First-principles data

1. NiAs-type titanium monosulfide: DFT (PBEsol) mean Fermi velocity 2.758 10⁵ m/s
2. BaMg (Fd-3m, #227): r2SCAN-L (remark: doubtful) mean Fermi velocity 3.531 10⁵ m/s
3. Zr2RuIn (P4/mmm, #123): DFT (r2SCAN) (remark: doubtful) mean Fermi velocity 2.896 10⁵ m/s
4. L12 CrPt3 (Pm-3m, #221): DFT (r2SCAN) (remark: doubtful) mean Fermi velocity 3.106 10⁵ m/s
5. ZrPdGa (P-6m2): DFT (PBEsol) mean Fermi velocity 4.704 10⁵ m/s, shear modulus (Hill average) 57.30 GPa, Young's modulus (Hill average) 151.6 GPa, elastic constant C11 270.4 GPa, elastic constant C12 122.0 GPa, elastic constant C13 98.99 GPa
6. Mg2PtAg (P4/mmm): hybrid DFT (HSE06) mean Fermi velocity 10.05 10⁵ m/s
7. ZrGa2 (P6/mmm), +1.5% shear strain between [0001] and [11-20]: DFT (r2SCAN) (remark: doubtful) mean Fermi velocity 4.808 10⁵ m/s
8. AuZn2Ga (P4/mmm, #123): r2SCAN+SOC (remark: doubtful) mean Fermi velocity 9.809 10⁵ m/s